CdTe in Pbam by HSE06+D3 => net magnetic moment 0.00 μB/atom
Ni₂TiO₄ in Fd-3m by r2SCAN+U => density 5.23 g/cm³, energy above competing phases 3 meV/atom